Computed values

With PBEsol on HSE06 geometries, we obtain for an interstitial Fe atom in α-quartz silica (space group P3_221) (charge +2, spin 2, about C1 symmetry, nucleus: O with 2 Si at 1.66 to 1.67 Å and 1 Fe at 2.25 Å, 2.25 Å from the atom with the most spin) a ¹⁷O hyperfine coupling (Axx + Ayy + Azz)/3 of -9.06 MHz, an axial component of the ¹⁷O hyperfine tensor, (A∥ − A_iso)/2 of -2.25 MHz and a Voronoi spin population of the atom of 0.058 electrons.
With DD-PBE0 on HSE06 geometries, we obtain for Mg replacing Hf in monoclinic hafnia (space group P2_1/c) (charge -1, spin 1/2, about C1 symmetry, nucleus: O with 3 Hf at 2.03 to 2.16 Å, 2.82 Å from the atom with the most spin) (remark: this charge is never the stable one) a ¹⁷O hyperfine coupling (Axx + Ayy + Azz)/3 of -6.16 MHz, an axial component of the ¹⁷O hyperfine tensor, (A∥ − A_iso)/2 of -6.88 MHz, an eQV_zz/h at the ¹⁷O nucleus of -1.05 MHz and a Voronoi spin population of the atom of 0.038 electrons.